r2SCAN run on BaIrSbO6 (P312, no. 149), neutral oxygen monovacancy (V_O), vs. pure elements, 27 atoms/cell finished: E_form = 3.23 eV
HSE06 run on ZrPdIn5 (P4/mmm, no. 123), nickel substituting for palladium (Ni_Pd), 1 of 4 replaced finished: substitutional energy = 0.90 eV
SevenNet-l3i5 (machine-learned potential) run on TiNbSi2As2 (P4mm), neutral Si vacancy, 24-atom cell, from the pure elements finished: E_form = 1.89 eV
SCAN+rVV10 run on (110) Ca3Pd2Au surface (P4/mmm, no. 123), 9.9 Å thick layer finished: WF = 3.02 eV
MS0 run on (100) HfRhSi surface (Pnma, no. 62), 12.9 Å thick layer finished: WF = 2.97 eV
HSE06 run on CaNiSi3 (I4mm), (100) surface, 4.0 Å film (remark: doubtful) finished: average DOS within approximately ±0.2 eV of the Fermi level = 0.377 states/eV per atom
vdW-DF run on (100) potassium difluoroiodate surface (Pca2_1, no. 29), 8.3 Å thick layer finished: calculated band-gap energy = 4.18 eV
r2SCAN run on WRh (P4/mmm), (101) surface, 11.2 Å film finished: average DOS within approximately ±0.2 eV of the Fermi level = 0.739 states/eV per atom